At the r²SCAN level, an N vacancy near the interface of Si3N4 on the polar faces of GaN (a-Si3N4/GaN(0001) Ga-face, interface 1, 5.1 Å into the a-Si3N4) (remark: one site in one model; shallow levels aren't counted; includes a wider rearrangement of the stack; its rebonding leaves an atom further out short of a bond) shows a q(EF = E_VBM), GaN of 3 e and an equilibrium charge state with EF at the conduction band edge of GaN of 0.00 e.
At the HSE level, interstitial O near the interface of SiO2 on GaN(1-100) (0.5 Å into the amorphous SiO2 from interface 1, bonded to 2 Si at charge 0, bonded to 2 Si at charge -2) (remark: one site in one model; shallow levels aren't counted; the defect moves or rebonds away from this site) shows a q(EF = E_VBM), GaN of 0.00 e and an equilibrium charge state with EF at the conduction band edge of GaN of -2 e.
According to TASK, an N vacancy with added 2 H near the interface of Al2O3 on GaN(0001) (6.2 Å into the GaN from interface 2, the N face, (000-1), of GaN against Al2O3) (remark: one site in one model; shallow levels aren't counted; the passivant doesn't stay bonded at the defect) has a q(EF = E_VBM), GaN of 3 e and an equilibrium charge state with EF at the conduction band edge of GaN of -1 e.